With r²SCAN, we obtain for P42/nmc tetragonal HfO2:(Sc,H), Sc on 6.25% of cation sites, H on 3.12% of anion sites (stress-free, one quasi-random Hf30Sc2O62H2 cell) (remark: not checked against measurements) a calculated band gap (counting any defect levels) of 4.99 eV. Calculations on an ordered monolayer of the carboxylic acid C13H10O2 (R-COOH → RCOO* + ½ H2, R = biphenyl-4-yl) on clean Co(0001) (3.81 molecules per nm², 2 per cell) with rev-vdW-DF2 (remark: not checked against measurements) yield a reaction energy per molecule (from the uncoated surface and the gas, negative if favourable) of -1.68 eV, a reaction energy per area (from the uncoated surface and the gas, negative if favourable) of -6.4 eV/nm² and a work function of the uncoated surface of 5.23 eV.